{"compound": "ZrZn2Ge", "space_group": "P4/mmm", "method": "DFT-r2SCAN", "resistivity times mean free path, ρλ (in the basal plane) [10⁻¹⁶ Ω m²]": 12.73, "resistivity times mean free path, ρλ (along c) [10⁻¹⁶ Ω m²]": 14.44}
{"compound": "In₂Al₂N₃As", "space_group": "Cmm2", "method": "DFT-HSE06", "computed band gap [eV]": 0.00}
{"compound": "TlGa₃Al₂P₆", "space_group": "P3m1", "method": "DFT-HSE06", "energy of formation [eV/atom]": -0.43}
{"compound": "nickel arsenic sulfide", "space_group": "Pmn2₁", "method": "PBEsol+DMFT", "largest lasting moment of a d shell in the paramagnet [μB]": 0.141, "largest instantaneous moment of a d shell [μB]": 1.056, "mass enhancement of the quasiparticles": 1.269}